Computed values

At the rVV10 level, C20H16Br2 (space group P-1, no. 2) ((001) plane strained biaxially by +0.8%) (remark: doubtful) shows a CBM effective mass of 1.58 m_0. According to GLLB-SC, In2S3 (indium(III) sulfide) (space group Cm, no. 8) has a CBM effective mass of 0.33 m_0. At the r²SCAN level, Cs2KRhF6 (space group Fm-3m, no. 225) shows a CBM effective mass of 2.31 m_0. At the SCC-DFTB+LJ (tight binding) level, C34H16 (space group P21/c) (-1.5% biaxial strain in the (001) plane) shows a CBM effective mass of 6.68 m_0.